Simulation summary

* ZrO2 in the polar orthorhombic phase (space group Pca2_1, No. 29) with uncompensated V_O on 3.12% of O sites, (111) film, +2% biaxial, Zr32O62 cell, coherent reversal (tetragonal pathway): r²SCAN+rVV10 (remark: this method missed its lab check; real films switch at far lower fields) forward intrinsic coercive field (maximum-slope estimate from the switching path) 8.8 MV/cm, intrinsic coercive field for backward switching, from the steepest slope of the energy path 8.2 MV/cm